Calculated properties

With r2SCAN+rVV10, we obtain for the band of the Ga-N stretch of NH2 bonded to Ga and Hf (mixed with the Ga-N stretch of NH bonded to Ga and Hf; Hf-N stretch of NH bonded to Ga and Hf; one mode per cell) at the reacting site after the step N-H* + HfCl4 → N-HfCl3* + HCl on GaN(10$\bar{1}$0) slab with a single H adsorbed on every top-layer N and a single NH$_{2}$ on every top-layer Ga (simulation cell of 1.0 nm²) (remark: the product may have lower forms) a harmonic wavenumber of 527 cm-1 and a harmonic wavenumber with D in place of H of 510 cm-1.
With PBEsol on r2SCAN geometries, we obtain for iridium diffusion via vacancies in nickel monoaluminide (Pm$\bar{3}$m) (starting from Ir_Al + V_Al, lowest-energy pair with Ir moved to the Ni site) (remark: not checked against measurements; a lower, disordered structure isn't counted; an upper bound; activation energies built on it missed their lab check) a migration barrier (in all three dimensions) of 2.24 eV and a top of the highest hop in which the guest moves (above the lowest guest-vacancy pair) of 1.31 eV.
Calculations on an O atom (bonded to 1 H at 1.01 Å, 2 In at 2.12 to 2.19 Å and 1 W at 2.37 Å; bonded to the added H and W; 6.0 Å into the amorphous InGaZnO4 from the other interface) at W on Ga's site with added H (charge +3; spin moment 1 μB; 6.8 Å into the amorphous InGaZnO4 from the interface) in a stack of a-SiO$_{2}$ on a-InGaZnO$_{4}$ with PBEsol ΔSCF on HSE06 geometries (remark: atoms' shifts narrowly missed their lab check; one small model of the interface; the mean of any spin-split line; includes a wider rearrangement of the stack; an unsure alignment) yield a core-level O 1s binding-energy shift (relative to the same atom without the defect) of 2.14 eV.
With r2SCAN on a learned potential's geometries, we obtain for a single F atom inserted into amorphous TaC (average over simulation cells) (remark: a learned potential made the glass; too high, as those sites weren't relaxed in DFT) a median energy of its other sites above the most stable of 3.56 eV.
With DD-RSH-CAM, we obtain for In on Ti's site in cubic SrTiO3 (Pm-3m) (remark: this method missed its lab check) a highest stable charge of 1 e and a lowest stable charge of -1 e.
Calculations on Au on Cd's site in zinc-blende CdS (F-43m) with r²SCAN (remark: the spin is unsure) yield a unpaired electrons (charge +2) of 1.
Calculations on N on O's site near the interface of SiO2 on the polar faces of GaN (6.0 Å into the amorphous SiO2 from interface 2, the N face, (000-1), of GaN against SiO2, at a site bonded to 2 Si) with HSE06 (remark: one site in one model; this method missed its lab check) yield an effective correlation energy U (charge 0) of 2.40 eV.
With HSE06, we obtain for substitutional cobalt on the titanium site in rutile (titanium dioxide) (μ$_{tot}$(q = 0) = 1 μB, μ$_{tot}$(q = -1) = 2 μB, q = -1 in a metastable atomic configuration) (remark: the same atoms are lower as another defect; a lower electronic state was found; depends on the cell's size; the host also self-traps holes; such energies were too low in their lab check) a vertical photoionization energy (hole release from charge 0) of 1.87 eV.
Calculations on C on O's site in hexagonal La2O3 (P-3m1) (net spin 1 μB at charge +5 and 0 μB at charge +4, in a metastable form at charge +4) with r²SCAN (remark: one charge is never the lowest (negative U); an unsure charge correction; the host also self-traps holes; such barriers missed their lab check, and real ones can be far lower) yield a Marcus capture barrier (hole capture at charge +4) of 0.02 eV.
With rev-vdW-DF2//r2SCAN+rVV10, we obtain for the reaction O-SiHMe2* + NH3 → O-SiMe2(NH2)* + H2 (co-reactant's ligand exchange; following O-H* + SiH2Me2 → O-SiHMe2* + H2; the grafted Si is bonded to one O of the surface) on α-cristobalite SiO2(101) with 4.9 single silanols per nm² (1.63 nm² cell) (remark: not checked against measurements) an adsorption energy before reaction (negative if bound) of -0.74 eV, a reaction energy (from the separated reactants to the separated products) of -0.91 eV, a reaction energy (from the separated reactants to the adsorbed products, before desorption) of -0.98 eV and a desorption energy of the gaseous product of 0.06 eV.
With HSE06 on r2SCAN+rVV10 geometries, we obtain for polar orthorhombic (Pca21) Hf$_{0.75}$Zr$_{0.25}$O$_{2}$ with Ca on 3.12% of the cation sites and compensating vacancies on 1.56% of the O sites (no applied stress, one quasirandom Hf$_{23}$Zr$_{8}$CaO$_{63}$ supercell, single-domain homogeneous reversal by way of the T phase (P4_2/nmc)) (remark: not checked against measurements) a switching barrier of 53.5 meV per formula unit.
Calculations on Mo(NH3)Cp2 adsorbed on Mo/N-terminated β-Mo2N(001) with RPBE//rev-vdW-DF2 (remark: the same calculation in rev-vdW-DF2 missed its lab check; an adsorbate's ring lies on the surface, and has nearly left its metal) yield a formation energy (against Mo(s), CH4(g), NH3(g) and H2(g)) of 12.97 eV.